| Compound | Space group | Case | Theory | Remark | Result |
|---|---|---|---|---|---|
| bare monoclinic HfO$_{2}$(-111) substrate | - | ordered monolayer of the thiol C11H24OS (R-SH → RS* + H*, R = 11-hydroxyundecyl, H* on a surface anion), 2.29 molecules per nm², 1 per cell | rev-vdW-DF2 | this kind of calculation missed its lab check; such changes were mostly too negative | ΔΦ (vacuum level shift, no band bending) -1.40 eV |
| a free-standing (010) film of 6 cation layers cut from antipolar orthorhombic (Pbca) ZrO2 | - | indexed on a 10.1 × 5.3 × 5.1 Å cell, with 5 H2O taken up on each face per 51 Å² cell | one-shot HSE06 on r2SCAN+rVV10 orbitals and geometries | not checked against measurements | formation energy relative to monoclinic P21/c bulk and gas-phase H$_{2}$O at 0 K 23.0 meV per cation; ΔE$_{bulk}$ of the parent phase relative to the m-phase (P21/c) 54.5 meV per cation |
| the gas-phase dissociative electron attachment e⁻ + Se2 → Se⁻ + Se | - | parent molecule: diselenium | r2SCAN-D4//ωB97X-D3(BJ) | not checked against measurements | thermodynamic energy threshold E$_{thr}$ at 0 K 1.61 eV |
| SiI$_{3}$N(CH$_{3}$)$_{2}$ adsorbed on Si-terminated t-WSi$_{2}$(112) | - | - | rev-vdW-DF2 | - | ZPE change on adsorption 0.03 eV; adsorbate net charge from Bader charge analysis -0.07 e; ΔWF on adsorption, 1.24 nm² per adsorbate -0.65 eV; top harmonic vibrational frequency of the adsorbed species 3034 cm⁻¹ |
| Mo(110)-(2×1)-O (θ = 1/2, 3-fold hollow sites) | - | I atom (bonded to Hf, and to 3 Mo of the surface) of intact adsorbed HfI4, coverage 0.89 per nm² | r2SCAN on r2SCAN+rVV10 geometries | - | Q$_{Bader}$ of I (ground state) -0.39 e; I Bader charge (core-hole state, incl. hole charge) 0.02 e; adsorbate's uptake of Bader electrons in response to core ionisation (overstates the charge transfer) 0.69 |
| (2×1) Si(100) with one hydrogen atom chemisorbed on each atom of the surface dimers | - | etch step (*O)(*Si)(*SiH)SiH + HCl(g) → (*Si)(*SiH)SiHCl + *OH (HCl breaking the Si-O back bond; O inserted in one of its back bonds), 1.18 nm² cell | transition-state theory on RPBE//r2SCAN+rVV10 | r2SCAN+rVV10 missed its lab check on barriers | log10 of the rate of passage through the TS in s⁻¹ per free site from the gas-phase reactant at 1 Torr and 25 °C -16.8; log10 of the rate of passage through the TS in s⁻¹ per free site from the gas-phase reactant at 1 Torr and 250 °C -8.5; log10 of the rate of passage through the TS in s⁻¹ per free site from the gas-phase reactant at 1 Torr and 600 °C -4.0 |
| amorphous SiO2 with 4.1 OH per nm² | - | surface O atom (bonded to Si; accepting an H bond from N, accepting an H bond from O; 0.4 Å below the adsorbate-free surface's top heavy atom) beside reacted trimethyl(pyrrolidino)silane (turned into C7H18NSi (with H from the slab, with no bond to the surface)), coverage 0.69 per nm² | r2SCAN ΔSCF on r2SCAN+rVV10 geometries | its lab check passed, but had no case like this; one small patch, and a learned potential made the glass; the surface is metastable, as it has a lower form; other products may be lower | O 1s binding energy (referenced to the vacuum level of the adsorbate-free surface, calibrated to one measured line) 535.77 eV; O 1s binding energy shift relative to the substrate peak -2.43 eV; O 1s initial-state shift vs. the substrate line -1.94 eV; O 1s core-level shift from the substrate line (final-state part only) -0.49 eV |
| pre-abstraction complex for RhCl(PF3)2 + SiCl3 → Rh(PF3)2 + SiCl4 (gas phase) | - | spin multiplicity 2 | ωB97X-D3(BJ) | - | entropy with respect to the infinitely separated reactants (298 K, 1 bar) -174.3 J/(mol K); r_Rh–Si (extra reactant–reactant bond) 2.25 Å; Mayer bond order for the additional inter-reactant Rh-Si bond 1.06; sum of Hirshfeld atomic charges Σq over the fragment from reactant 1 0.05 e; sum of atomic spin populations over the first reactant 0.96 |
| gaseous TaI4 | - | name: tantalum tetraiodide | ωB97M-V without VV10//ωB97X-D3(BJ) | - | total dipole moment 0.00 D |
| first transition state in the aqueous cleavage of the Si-O bond of SiH(OH)2-OSiH3 (a cluster model of hydrogen silsesquioxane) by acid hydrolysis with H3O⁺ | - | 3 further explicit waters, etchant at 1 mol/L, associative path; at this point: Si-O forms and H transfer | B3LYP-D4/C-PCM | - | length of the Si–O bond to the leaving group 1.807 Å; imaginary frequency (absolute value) 304 cm⁻¹; internuclear distance of the nascent Si–O bond 1.988 Å; ∠(forming bond, bond to LG) 175 deg |
| amorphous InGaZnO4 of low density (5.24 g/cm³) | - | In atom (neighbours O at 2.13, 2.14, 2.15 and 2.33 Å; nearest metal Ga at 3.05 Å; 3.02 Å from the defect) with the most spin in its sphere at an O vacancy holding two H (charge +1; as one H on metal and a hydroxyl; the missing O was bonded to 1 In, 1 Ga and 1 Zn; nearest metals Ga at 1.7 Å, Zn at 2.0 Å, Zn at 2.9 Å, In at 3.0 Å and In at 3.6 Å) | r²SCAN | a learned potential made the glass | s-orbital spin population in the atom's PAW sphere 0.156 electrons; atomic p spin population (PAW sphere) 0.061 electrons; atomic d spin population ρ$_{d}$ within the PAW radius 0.001 electrons |
| Sr-Au-Ga compound SrAu$_{2}$Ga$_{2}$ | #129 | r2SCAN structure | r2SCAN+SOC + Boltzmann transport with a constant mean free path | not checked against measurements | transverse orbital magnetoresistance Δρ/ρ at Bλ = 100 T nm (averaged over three axes) 2.3 %; transverse orbital magnetoresistance Δρ/ρ at Bλ = 1000 T nm (averaged over three axes) 75 %; longitudinal orbital MR (three-axis average, field × mean free path = 100 T nm) 0.79 %; longitudinal orbital MR (three-axis average, field × mean free path = 1000 T nm) 12 % |
| AlN (aluminum nitride) | - | Mo incorporated on the Al sublattice (MoAl), charge +1, 2 unpaired electrons, no free-carrier scattering, 1e20 defects/cm³, averaged over directions | HSE06 (partly with r2SCAN force constants) + T-matrix and Boltzmann transport | the same calculation in r2SCAN missed its lab check on dopants that give free carriers; the defect's scattering is probably a little low; leaves out scattering by the defect's spin or reorientation | suppression of the phonon thermal conductivity at room temperature 61 %; additional thermal resistivity at room temperature 4.6 m K/kW |
| Chevrel phase CaMo$_{6}$S$_{8}$ | - | r2SCAN structure | GGA-PBEsol | - | ballistic conductance per unit area across the (0001) plane 0.241 ×10¹⁵ S/m²; ballistic conductance per unit area across the (10-10) plane 0.206 ×10¹⁵ S/m²; ballistic conductance per unit area across the (11-20) plane 0.203 ×10¹⁵ S/m²; ballistic conductance per unit area across the (10-11) plane 0.219 ×10¹⁵ S/m² |
| extra Na atom in methyl-doped organosilicate glass (SiCOH) at one CH3 to three Si | - | Fermi level at mid-gap | r²SCAN | not checked against measurements; the glass is a bond-switching model | charge state with the lowest formation energy 1 e |
| aqueous [Al(H2NSO3)(H2O)5]²⁺ | - | octahedral, singlet, ligand bound by 1 sulfuryl O; ligand, in any protonation state: sulfamate | B3LYP-D4/C-PCM with no outer waters | - | r(O–H) for the most positive H 0.973 Å; zero-point energy 447.2 kJ/mol; ligancy of Al 6 |
| gaseous FeCl2(CO)3 | - | name: tricarbonyldichloroiron | ωB97M-V//ωB97X-D3(BJ) | a ground state's spin is unsure | spin multiplicity of the ground state 5 |
| reaction MoCp(NH)* → Mo(Cp)* + NH* on Mo/N-terminated β-Mo2N(001) | - | - | RPBE//rev-vdW-DF2 | this method puts whole depositions too far uphill | reaction energy relative to isolated adsorbed species, without coadsorbate interactions 0.47 eV |
| La-doped wurtzite Al$_{0.75}$Sc$_{0.25}$N with La on 8.33% of cation sites | - | (0001) film at -2% biaxial strain, one quasi-random Al32Sc12La4N48 cell | r²SCAN | not checked against measurements | static dielectric constant perpendicular to c at fixed strain 10.70; clamped static relative permittivity along the c axis 13.88 |
| gaseous BMeF2⁺ | - | doublet, cation of: difluoro(methyl)borane | ωB97X-D3(BJ) | a structure keeps a stray imaginary mode | B-C internuclear distance 1.876 Å; center–ligand internuclear distance R(B–F) 1.272 Å; minimum C-B-F angle 109 deg; largest C–B–F bond angle 113 deg; angle F-B-F 138 deg |
| an adlayer of SiH on Ir(211) | - | 1.09 nm² cell | optB88-vdW//rev-vdW-DF2 | at best metastable in rev-vdW-DF2 | mean formation energy per adsorbate at 14.6 per nm², against SiH$_{4}$(g) and H$_{2}$(g) -1.14 eV |
| β-Si3N4(0001) with 6.0 Cl and 6.0 NH per nm² | - | butanethiol adsorbed, 1.50 nm² cell | r2SCAN+rVV10 | - | adsorption-induced dipole moment per cell, positive if its positive end points away from the surface -0.09 e Å; zero-point energy correction to the adsorption energy 0.02 eV; entropy change on adsorption (harmonic approximation, 250 °C, 1 bar) -159 J/(mol K) |
| chlorine adatom on tantalum (110) | - | - | r2SCAN+rVV10 | - | nearest-neighbor Ta distance at the lowest-energy site 2.52 Å; vertical adatom height in the most favourable adsorption site, referenced to the clean surface's outermost atom 1.83 Å; Bader charge at the most stable site -0.72 e; magnitude of the adatom's Hirshfeld magnetic moment (spin only) at the lowest-energy site 0.00 Bohr magnetons |
| an adlayer of CN on Si-terminated IrSi(011) (axes b < a < c) | - | 1.57 nm² cell | rev-vdW-DF2 | the surface itself rearranges; lies above a mixture of thinner and denser layers in rev-vdW-DF2 | Φ at 8.9 adsorbates per nm² 7.75 eV; layer-averaged Bader charge of the adsorbates at a surface density of 8.9 nm⁻² -0.74 e |